compound & system & method & remark & barrier to migrate 10 Å from its lowest site [eV] \\
\hline
an extra Rh atom in organosilicate glass (SiCOH) with one methyl group to each Si & charge 0, mean over cells & r2SCAN+rVV10 on r2SCAN geometries & not checked against measurements; the glass is a bond-switching model & 1.34 \\
amorphous Si$_{3}$N$_{4}$ with one added Ga atom & +1 charge state, average over supercells & r2SCAN & not checked against measurements; a learned potential made the glass; an electronic state is unsure; the guest binds to a flaw of the glass in some cells; a lower path may be missing & 4.60 \\
additional Ca atom in F-doped silica glass (SiOF) with 7% F & +2 charge state, average over supercells & r2SCAN & not checked against measurements; the glass is a bond-switching model & 0.96 \\
Rb dissolved interstitially in amorphous silicon nitride SiN:H with 20% H & +1 charge state, average over supercells & r2SCAN & not checked against measurements; the glass is a bond-switching model; the guest binds to a flaw of the glass in some cells; a lower path may be missing & 2.67 \\
amorphous SrTiO$_{3}$ with one added Cu atom & +2 charge state, average over supercells & HSE06 on r2SCAN geometries & not checked against measurements; a learned potential made the glass & 2.21 \\
an extra Na atom in amorphous SiO2 of ordinary density, built by bond switching & charge 0, mean over cells & PBEsol on r2SCAN geometries & not checked against measurements; the glass is a bond-switching model; charge or spin leaves the guest in some cells & 0.26 \\
single Na atom inserted into an amorphous SiCN:H network with 39 at.% H & 0 charge state, average over supercells & PBEsol on r2SCAN geometries & not checked against measurements; the glass is a bond-switching model; charge or spin leaves the guest in some cells & 0.80 \\